[TM] rhombohedral SnCu2Cl6 in R-3, No. 148 (remark: doubtful: it includes the strain energy of another functional's geometry): E_f = -0.8 eV atom⁻¹
[HSEsol+SOC] Zr3TiO in Pm-3m: ν (Hill average) = 0.249, isotropic aggregate VP = 6.474 km s⁻¹, vt (polycrystal) = 3.742 km s⁻¹, elastic Debye temperature θD = 477.3 K
[SevenNet-0 (machine-learned potential)] CaMgLuWO6 in Cm: polycrystalline shear modulus in the Voigt-Reuss-Hill approximation = 58.72 GPa, VRH Young's modulus = 155.6 GPa, ν (Hill average) = 0.325, isotropic aggregate VP = 5.745 km s⁻¹, vt (polycrystal) = 2.927 km s⁻¹, elastic Debye temperature θD = 419.9 K
[SCAN] Ca6TiO8 in Fm-3m (remark: doubtful: it includes the strain energy of another functional's geometry): E_f = -3.4 eV atom⁻¹
[MACE-MPA-0+D3(BJ) (machine-learned potential)] trigonal RuSrTeO6 in P312, No. 149, uniaxial [0001] strain of -2.4%, laterally clamped (remark: without LO-TO splitting): highest-frequency Γ mode without LO–TO splitting = 614 1/cm
[GGA-PBEsol] MnPd2PtO6 in Cmmm, -0.75% biaxial strain in the (001) plane: lowest zone-center optical phonon frequency (negative if imaginary) = 111.8 1/cm
[GGA-PBEsol] Ga2Al3N5 in R3m: vt (polycrystal) = 5.036 km s⁻¹, elastic Debye temperature θD = 752.8 K
[SevenNet-l3i5 (machine-learned potential)] cubic WNb3O8 in Pm-3m, No. 221, +2.4% [111] uniaxial strain: strain-induced change in total energy = 1.680 meV/atom, σ (uniaxial, tension positive) = 2.181 GPa
[r2SCAN meta-GGA] monoclinic MoP2 in C2/m, No. 12: density of states N(E) averaged over approximately EF ± 0.2 eV = 0.224 states/eV per atom, unscreened plasma energy averaged over polarisation directions = 2.652 eV, orientationally averaged ρλ figure of merit = 31.20 10⁻¹⁶ Ω m²
[HSE06 hybrid DFT] tetragonal Al2Se5 in I4/m, No. 87: calculated band gap = 2.4 eV
[r2SCAN meta-GGA] monoclinic Cu4Cs4Te3Se in Cm, No. 8 (remark: without LO-TO splitting): highest-frequency Γ mode without LO–TO splitting = 305 1/cm
[GGA-PBEsol] rhombohedral CdPb4S3Se2 in R3m, No. 160: atomic volume = 25 A^3/atom
[r2SCAN meta-GGA] tetragonal RbLi2PSe4 in I-42m, No. 121: crystallographic density Dx = 3.556 g/cm3, mean nearest-neighbour (NN) spacing = 2.474 Å, unit cell dimension a = 6.941 Å, cell length c = 8.649 Å, average Se nearest-neighbor distance = 2.214 Å
[MACE-MPA-0 (machine-learned potential)] monoclinic Na3KS4O10 in Pm, No. 6 (remark: doubtful: it relaxed to a cell whose proportions differ from the given one's by over 8%): atomic volume = 17 A^3/atom
[r2SCAN meta-GGA] monoclinic Mn6Se4TeS in Cm, No. 8: largest local spin magnetic moment μ_spin = 4.573 μB
[r2SCAN+D4] RbCaH2F in P4/mmm, +1.6% uniaxial strain along [100] (remark: without LO-TO splitting): highest-frequency Γ mode without LO–TO splitting = 1168 1/cm
[GGA-PBEsol] monoclinic Ga3Mg6Si2Ge in C2, No. 5, (001)-plane biaxial strain: -2.4%, cell clamped out of plane: density of states N(E) averaged over approximately EF ± 0.4 eV = 0.217 states/eV per atom, strain-induced change in total energy = 11.53 meV/atom, mean biaxial stress (tension positive) = -4.279 GPa
[GGA-PBEsol] rhombohedral Mg3Ba3Sb2AsH3 in R3, No. 146: elastic modulus C13 = 21.91 GPa, elastic modulus C33 = 35.10 GPa, elastic modulus C44 = 32.31 GPa, ν (Hill average) = 0.214, isotropic aggregate VP = 3.894 km s⁻¹, vt (polycrystal) = 2.350 km s⁻¹
[r2SCAN meta-GGA] Fr2CaTe2 in Ibam: total (electronic + ionic) dielectric constant = 8
[rVV10] PtPO2F6 in Cmmm: atomic volume = 13 A^3/atom
[DFT-LDA] rhombohedral ZnCd3Se4 in R3m, No. 160: atomic volume = 26 A^3/atom
[rVV10] triclinic Be2Br3Cl in P1, No. 1: max. Γ phonon freq. (computed cell) = 598.3 1/cm
[GGA-PBEsol] Li2GeSiS4 in Fmm2: hole effective mass (harmonic mean over directions) = 0.367 mₑ, polycrystalline shear modulus in the Voigt-Reuss-Hill approximation = 18.46 GPa, VRH Young's modulus = 47.66 GPa, ν (Hill average) = 0.291, isotropic aggregate VP = 4.943 km s⁻¹
[AM05] monoclinic Ti6Zr3CN2 in C2/m, No. 12, (001)-plane biaxial strain: +2.4%: atomic volume = 16 A^3/atom
[HSE06 hybrid DFT] In2GaAs3 in Cmc21: calculated band gap = 0.6 eV
[rev-vdW-DF2] B19 PtTi in Pmma, No. 51, (001)-plane biaxial strain: +2%: density of states N(E) averaged over approximately EF ± 0.2 eV = 1.072 states/eV per atom, Fermi velocity averaged over the Fermi surface = 3.179 10⁵ m/s
[GGA-PBEsol] tetragonal CuAg3 in I4/mmm, No. 139: density of states N(E) averaged over approximately EF ± 0.2 eV = 0.278 states/eV per atom, Fermi velocity averaged over the Fermi surface = 12.53 10⁵ m/s, polycrystalline shear modulus in the Voigt-Reuss-Hill approximation = 32.95 GPa, VRH Young's modulus = 91.02 GPa, elastic modulus C11 = 146.0 GPa, elastic modulus C12 = 124.2 GPa
[MACE-MPA-0 (machine-learned potential)] tetragonal AlPd2ScSr in I-4m2, No. 119: atomic volume = 22 A^3/atom
[r2SCAN meta-GGA] Ti3Zn2Cd in Cmmm (remark: doubtful): atomic volume = 16 A^3/atom
[MACE-MPA-0 (machine-learned potential)] orthorhombic CuRb3I2 in Immm, No. 71, (001)-plane biaxial strain: +1%: lowest zone-center optical phonon frequency (negative if imaginary) = 29.67 1/cm
[HSE06 hybrid DFT] tetragonal IrYP2 in I-4m2, No. 119, in the YNiP2 lattice (remark: without LO-TO splitting): highest-frequency Γ mode without LO–TO splitting = 509 1/cm
[GGA-PBEsol] monoclinic La6Sb2Se3S in C2, No. 5: elastic Debye temperature θD = 254.7 K